| Compound | Space group | System | Functional | Result |
|---|---|---|---|---|
| orthorhombic CoPt3Cu2(110) surface | No. 25 | slab thickness = 4.3 Å | DFT-PBEsol | near-Fermi-level density of states (DOS, window half-width ≈ 0.2 eV) 1.267 states/eV per atom; maximum spin magnetic moment on a single atom 2.007 Bohr magnetons |
| rhombohedral W4C3(11-20) surface | No. 166 | slab thickness = 7.5 Å | hybrid DFT (HSE06) | near-Fermi-level density of states (DOS, window half-width ≈ 0.2 eV) 0.325 states/eV per atom |